- bcc Mo Σ17 (1 -5 5)/(-7 -1 1) asymmetric grain boundary (61.9°) with interstitial O, site ranked 13 of 60 from the most stable by a learned potential, 0.71 solute atoms per nm²: LAK + Landauer transport (remark: the same calculation in r2SCAN missed its lab check on pure metals' clean boundaries) solute-induced increase in specific grain boundary resistance 0.045 fΩ m², RA 1.07 fΩ m², 1 − T̄ for electrons incident from the (1 -5 5) grain (T̄ = mean transmission probability) 54.1 %, 1 − T̄ for electrons incident from the (-7 -1 1) grain (T̄ = mean transmission probability) 56.8 %, Landauer–Büttiker conductance per unit area 0.5185 ×10¹⁵ S/m²
- fluorine at a Σ5 coincidence-site-lattice symmetric tilt boundary in fcc Cu, (310) plane and [001] tilt axis, substituting for Cu, 2.47 solute atoms per nm²: LAK + Landauer transport (remark: the same calculation in r2SCAN missed its lab check on pure metals' clean boundaries) solute-induced increase in specific grain boundary resistance 0.24 fΩ m², RA 0.398 fΩ m², average probability of electron reflection 31.2 %, Landauer–Büttiker conductance per unit area 0.7848 ×10¹⁵ S/m²
- Ta solute at the (10-11)[1-210] STGB in hcp Ru, substituting for Ru, 2.53 solute atoms per nm²: LAK + Landauer transport (remark: the same calculation in r2SCAN missed its lab check on pure metals' clean boundaries; may not be converged) solute-induced increase in specific grain boundary resistance 0.13 fΩ m², RA 0.418 fΩ m², average probability of electron reflection 40.5 %, Landauer–Büttiker conductance per unit area 0.9697 ×10¹⁵ S/m²